First-principles data

At the HISS level, an orthorhombic KCd2F5(100) slab (Immm) (5.2 Å film) shows an electron affinity χ of 3.0 eV.
According to PBEsol, a neutral Co vacancy in Mn2Fe2Co2GaAl (P-4m2) (32-atom cell, from the pure elements) (remark: doubtful) has an E_form of 1.3 eV.
At the mBEEF level, tetragonal ordered Mg0.25Cd0.25Hg0.5Te0.375Se0.625 (I4mm) (remark: doubtful: it includes the strain energy of another functional's geometry) shows an alloy formation enthalpy from the P4mm parent compounds MgCdHg2Te4 and MgCdHg2Se4 of 49.14 meV per atom.
According to r2SCAN, Ni2Ru2Co4Si3Ge (Pm) has a D_calc of 8.537 g/cc, a mean nearest-neighbour distance of 2.347 angstrom, a lattice constant a of 5.090 angstrom, a unit-cell edge length b of 3.785 angstrom, a lattice constant c of 7.191 angstrom and a β (conventional cell) of 90.99 °.